Calculated properties

r²SCAN+rVV10 run on ordered SnSb0.5As1.5 (01-12) (P-3m1) finished: surface energy σ = 0.54 J/m2
r2SCAN run on CaSi(BO3)2 (10-14) (R-3) finished: surface energy σ = 0.76 J/m2
r2SCAN run on Ti4CO2 (201) (Cmmm) finished: surface energy σ = 1.52 J/m2
r²SCAN+U run on CsCuO (100) (Pnma) finished: surface energy σ = 0.19 J/m2
r2SCAN run on BaAgTiTaO6 (110) (F-43m) finished: surface energy σ = 1.16 J/m2
r²SCAN+rVV10 run on KZnAs (11-23) (P-6m2) finished: surface energy σ = 0.60 J/m2
r2SCAN run on CoGa4N5 (P3m1), (11-20) surface finished: surface energy σ = 1.82 J/m2
r2SCAN run on TiSn5O12 (201) (P-421m) finished: surface energy σ = 1.44 J/m2